We ran DFT-PBE on a two-dimensional crystal of GaBiSb6Se4Te8 (remark: doubtful: it includes the strain energy of another functional's geometry) and found that its energy of mixing from BiSb3Se2Te4 and GaSb3Se2Te4 as such sheets is 2.912 meV/atom.